## Hf4Ir2Pd2Sn2SbAs (C2), (30-1) surface
r2SCAN results
surface energy γ: 1.81 J m-2

## Fr₃WAsSe₃(021) surface (Pnma)
r2SCAN results
surface energy γ: 0.19 J m-2